Computed values

Within HSE06 on r²SCAN geometries, an O atom (bonded to 2 Ga and 1 Zn at 1.83 to 2.06 Å) in a-InGaZnO4 at a low density of 5.53 g/cm³ (pristine, quenched model 8) (remark: such values missed their lab check; a learned potential made the glass) is found to have a C_Q (e²qQ/h) of ¹⁷O of 5.06 MHz.